TiFe6Sn6 (space group P6/mmm); r2SCAN; Sn 5p PDOS per atom integrated over occupied states: 3.0; occupied Sn 5p band centre relative to EF: -3.77 eV
C10H14Cl4CoN4 (space group C2/c); r²SCAN+rVV10; H 1s PDOS per atom integrated over occupied states: 0.5; normalized first moment of the occupied H 1s projected density of states about the VBM: -6.99 eV; Cl 3p PDOS per atom integrated over occupied states: 5.6; normalized first moment of the occupied Cl 3p projected density of states about the VBM: -2.61 eV
Pd4AgBi (space group C2/m); r2SCAN; Pd 4d PDOS per atom integrated over occupied states: 9.4; occupied Pd 4d band centre relative to EF: -2.46 eV; Ag 4d PDOS per atom integrated over occupied states: 9.8; occupied Ag 4d band centre relative to EF: -4.69 eV; Bi 6s PDOS per atom integrated over occupied states: 1.7; occupied Bi 6s band centre relative to EF: -11.39 eV
cesium copper trichloride (space group C2/c); r²SCAN+U+rVV10; Cs 5p PDOS per atom integrated over occupied states: 6.0; normalized first moment of the occupied Cs 5p projected density of states about the VBM: -6.25 eV; Cu 3d PDOS per atom integrated over occupied states: 9.3; normalized first moment of the occupied Cu 3d projected density of states about the VBM: -3.36 eV; Cl 3p PDOS per atom integrated over occupied states: 5.6; normalized first moment of the occupied Cl 3p projected density of states about the VBM: -1.74 eV
sillenite Bi12AlO20; r2SCAN; Bi 6s PDOS per atom integrated over occupied states: 1.7; occupied Bi 6s band centre relative to EF: -8.06 eV; Bi 6p PDOS per atom integrated over occupied states: 1.4; occupied Bi 6p band centre relative to EF: -3.33 eV; Al 3p PDOS per atom integrated over occupied states: 0.7; occupied Al 3p band centre relative to EF: -3.13 eV
Zr2CuAl3 (space group Cm); r2SCAN; Zr 4d PDOS per atom integrated over occupied states: 3.2; occupied Zr 4d band centre relative to EF: -1.88 eV; Cu 3d PDOS per atom integrated over occupied states: 9.7; occupied Cu 3d band centre relative to EF: -3.50 eV; Al 3p PDOS per atom integrated over occupied states: 2.4; occupied Al 3p band centre relative to EF: -2.91 eV
SmAsTe (space group Pnma); r²SCAN+rVV10; Sm 5d PDOS per atom integrated over occupied states: 2.1; As 4s PDOS per atom integrated over occupied states: 1.7; normalized first moment of the occupied As 4s projected density of states about the VBM: -10.70 eV; As 4p PDOS per atom integrated over occupied states: 3.4; normalized first moment of the occupied As 4p projected density of states about the VBM: -2.97 eV; Te 5s PDOS per atom integrated over occupied states: 1.7
NaBi2SbO6 (space group R3); r2SCAN; Sb 5p PDOS per atom integrated over occupied states: 1.0; normalized first moment of the occupied Sb 5p projected density of states about the VBM: -4.55 eV; O 2p PDOS per atom integrated over occupied states: 5.0; normalized first moment of the occupied O 2p projected density of states about the VBM: -2.42 eV